DFT results

- amorphous InGaZnO$_{4}$ (a-InGaZnO$_{4}$), O atom (neighbours Ga at 1.86 Å (which has 4 O), Zn at 1.91 Å (4 O), Zn at 1.97 Å (4 O); 2.43 Å from the defect) at interstitial H (charge 0; as H on metal; nearest metals Zn at 1.8 Å, Zn at 2.7 Å, Ga at 3.0 Å, Ga at 3.3 Å and Ga at 3.3 Å): LAK on r2SCAN geometries (remark: a learned potential made the glass; this form is never the stable one in HSE06) net s spin on the atom (in its PAW sphere) 0.007 electrons, net p spin on the atom (in its PAW sphere) 0.103 electrons
- methyl-terminated amorphous SiO$_{2}$ with residual OH (2.8 Si-CH$_{3}$ and 1.4 OH per nm²), a model of SiOCH, RuO4 adsorbed on a full inhibitor layer of HCOOH (bound by HCOOH + OH* → CHO2* + H2O; 1.4 per nm²), less one molecule per cell,, 1.45 nm² supercell: transition-state theory on HSE06-D3(BJ)//r2SCAN+rVV10 (remark: not checked against measurements; one patch of a glass that a learned potential made; the slab may have a lower form; with estimated vibrations) Arrhenius activation energy of molecular desorption (250 °C) 0.53 eV, log10 of the rate constant of molecular desorption in s⁻¹ (150 °C) 9.1, log10 of the rate constant of molecular desorption in s⁻¹ (250 °C) 10.3, log10 of the rate constant of molecular desorption in s⁻¹ (350 °C) 11.1